CdIn4P4S [R3m, rhombohedral], +2% biaxial strain in the (0001) plane by HSE → theoretical smallest direct gap 1.214 eV, energy relative to the unstrained cell 8.757 meV/atom, mean in-plane stress, positive in tension 2.675 GPa
InAlPSb [Pmc21, orthorhombic] by GGA-PBEsol → theoretical smallest direct gap 0.428 eV
Mg2SiS4 [P-3m1, trigonal], +2% uniaxial strain along [11-20] by PBE0 → theoretical smallest direct gap 4.042 eV
C14H14B2N2O12Pt [P-1, triclinic], at 3 GPa by r²SCAN → theoretical smallest direct gap 1.561 eV
YCuSn2S4 [P2/m, monoclinic] by HSE → theoretical smallest direct gap 1.290 eV
Sn2Hg2S3Te [R3m], on the lattice of Pb2Hg2S3Te by vdW-DF → theoretical smallest direct gap 0.384 eV
ZnMg5Se4Te2 [P3m1, trigonal] by HSE → theoretical smallest direct gap 1.777 eV
Mg6TiO8 [Fm-3m, cubic] by DD-RSH-CAM → theoretical smallest direct gap 7.987 eV, median energy of the optical transitions 14.87 eV